With r2SCAN, we obtain for a Ga atom (bonded to 4 O; 3.48 Å from the defect) at an O vacancy (charge +2; the missing O was bonded to 3 In; nearest metals In at 2.1 Å, In at 2.2 Å, In at 2.2 Å, Zn at 3.0 Å and In at 3.2 Å) in amorphous form of InGaZnO4 (remark: such values missed their lab check; a learned potential made the glass) a quadrupole coupling C_Q of ⁷¹Ga of -16.0 MHz and a field-gradient asymmetry η of 0.46.